Calculated properties

We ran rev-vdW-DF2 on the decomposition of surface-bound COH to surface-bound CO and hydrogen adatom on Ru(10-15) (remark: not checked against measurements) and found that its ΔE_rxn (species adsorbed separately) is -1.00 eV.
When the reaction O-H* + Ru(EtCp)2 → O-Ru(EtCp)* + EtCpH (Ru(EtCp)2 = bis(ethylcyclopentadienyl)ruthenium) at a full inhibitor layer of bis(dimethylamino)dimethylsilane (bound by SiMe2(NMe2)2 + H* → SiC4H12N* + C2H7N; 0.7 per nm²) on methylated a-SiO2 representing SiOCH, with surface densities of 2.8 nm⁻² for Si-CH3 and 1.4 nm⁻² for OH (1.45 nm² cell) is calculated with rev-vdW-DF2//r2SCAN+rVV10 (remark: not checked against measurements; an unconfirmed saddle; one patch of a glass that a learned potential made; the slab may have a lower form), the TS energy relative to separated reactants is 1.70 eV, the E_a from the adsorbed state is 2.41 eV and the TS energy on the inhibited surface relative to that on the uninhibited surface, each at its best site is 0.50 eV.
We ran r2SCAN-D4//ωB97X-D3(BJ) on the gas-phase dissociative ionization e⁻ + MoO2Cl(OEt) → MoOCl(OEt) + O⁺ + 2 e⁻ (remark: not checked against measurements) and found that its minimum energy thermochemically required for the reaction at 0 K is 20.33 eV.
When NiNbB in Cmcm (r2SCAN structure, axes c < a < b) is calculated with PBEsol + Boltzmann transport with a constant relaxation time (remark: the same calculation in r2SCAN missed its lab check on Hall coefficients for a constant mean free path; the mean Hall coefficient's sign depends on the scattering that is assumed; so anisotropic that a polycrystal's value can lie far from the mean), the ordinary Hall effect (OHE) coefficient in a weak a-axis magnetic field at 295 K (negative for electrons) is -0.433 ×10⁻¹⁰ m³/C, the ordinary Hall coefficient R_0 at 295 K in a weak field parallel to b (negative for electron-like carriers) is -1.26 ×10⁻¹⁰ m³/C, the R_H (ordinary, B → 0, B ∥ c, T = 295 K, negative if electron-like) is -1.43 ×10⁻¹⁰ m³/C and the ordinary Hall effect (OHE) coefficient averaged over orientations at 295 K (weak field, negative for electrons) is -1.04 ×10⁻¹⁰ m³/C.
We ran rev-vdW-DF2 on the band of the Ga-F stretch of F bonded to Ga (6 modes per cell) on GaN(10-10), with one F on each top Ga and one H on each top N (1.0 nm² cell) and found that its average length of the stretching bonds is 1.792 Å.
When the reaction SiHCl3(g) → SiHCl2* + Cl* (dissociative adsorption; the two halves go to the two atoms of one dimer) at whichever two nearby dimer atoms give the lowest path (bare Ge and bare Ge) on clean Ge(001)-2×1 (2.56 nm² cell) is calculated with r2SCAN+rVV10 (remark: not checked against measurements), the E_ads before reaction (negative = bound) is -0.42 eV and the product energy referenced to the separated reactants is -1.63 eV.
When P21/c HfO2 with 6.25% of the cations replaced by Ti (clamped to the polar phase's (111) plane at +2% biaxial strain, in its own lowest orientation, one quasi-random Hf30Ti2O64 cell) is calculated with r2SCAN+rVV10, the Z*(Ti), mean is 5.11 e, the Z*(Hf), mean is 5.19 e and the Z*(O), mean is -2.59 e.
We ran scalar-relativistic r2SCAN on the oxygen–ruthenium neutral-atom pair in isolation (lowest electronic state found, positive if the Ru end is positive) and found that its permanent dipole moment (PDM) at R = 1 Å is -3.99 D, its permanent dipole moment (PDM) at R = 1.1 Å is -3.07 D, its permanent dipole moment (PDM) at R = 1.2 Å is -2.05 D, its permanent dipole moment (PDM) at R = 1.3 Å is -0.31 D, its permanent dipole moment (PDM) at R = 1.4 Å is 0.62 D and its permanent dipole moment (PDM) at R = 1.5 Å is 1.75 D.
When a neutral S atom on C's site in 4H-SiC(000-1) surface covered with H atoms (0.98 nm² cell) is calculated with r2SCAN+rVV10 (remark: a state is metallic, and so sensitive to the k-mesh), the Hirshfeld charge of the S atom (in the top atomic layer, without that site's H) is -0.01 e.
When silicon on the hafnium site in ferroelectric orthorhombic hafnia (charge -1, spin 1/2, about C1 symmetry, nucleus: O with 1 Si at 1.68 Å and 2 Hf at 2.17 to 2.22 Å, 1.68 Å from the atom with the most spin) is calculated with PBEsol on HSE06 geometries (remark: the electron may be partly the host's own; the sign means little, as η is near 1), the ¹⁷O quadrupole coupling constant is 3.01 MHz.
When an In atom (bonded to 6 O; 3.83 Å from the defect) at an O vacancy (charge 0; the missing O was bonded to 4 In; nearest metals In at 1.8 Å, In at 2.2 Å, In at 2.3 Å, In at 2.4 Å and Ga at 3.6 Å) in amorphous In-Ga-O with In:Ga = 3:1 is calculated with HSE06 on r2SCAN geometries (remark: such values missed their lab check, which had only other elements; a learned potential made the glass), the ¹¹⁵In nuclear quadrupole coupling constant (C_Q) is -117 MHz.
When the second intermediate in the aqueous cleavage of the Si-Si bond of SiH2(OH)-Si(SiH3)2GeH3 (a cluster model of SiGe) by OH⁻ (3 further explicit waters, etchant at 1 mol/L, associative path; at this point: with the bond broken and a new group on the center) is calculated with ωB97M-V/SMD//B3LYP-D4, the IAO atomic charge at the Si centre is 1.37 e and the net atomic charge of the leaving Si from IAO population analysis is -0.46 e.
When Ti substituting for Cu at the (111) coherent twin boundary in copper in Fm-3m is calculated with r²SCAN (remark: not checked against measurements), the E_seg at the site nearest the fault plane, negative for binding is 0.031 eV and the ΔE_seg (most favorable site near the fault, negative = segregation favored) is -0.011 eV.
When the gas-phase reaction AlH2(CH3CH(CH3)O) → AlH2 + CH3CH(CH3)O is calculated with RPBE//PBE0-D3(BJ) (remark: not checked against measurements), the Δ_rH(298 K) is 425.6 kJ mol⁻¹.
We ran rev-vdW-DF2 on Rh(111) slab with a CO adsorbate layer (1.01 nm² cell) and found that its Φ at 1.0 adsorbates per nm² is 5.77 eV, its average Bader charge per adsorbate at a coverage of 1.0 nm⁻² is -0.33 e, its Φ at 4.0 adsorbates per nm² is 6.57 eV, its average Bader charge per adsorbate at a coverage of 4.0 nm⁻² is -0.29 e, its Φ at 6.0 adsorbates per nm² is 6.90 eV and its average Bader charge per adsorbate at a coverage of 6.0 nm⁻² is -0.26 e.
We ran HSE06//r2SCAN+rVV10 on the reaction OH(surface) + HBr(g) → Br(surface) + H2O(g) on hydroxylated anatase TiO2(001), with 4.7 terminal OH per nm², after replacing 3.1 OH per nm² by Br (1.28 nm² cell) (remark: not checked against measurements) and found that its mean ΔE_rxn from zero up to this coverage is 0.01 eV and its mean reaction energy between 1.6 nm⁻² and this coverage is 0.04 eV.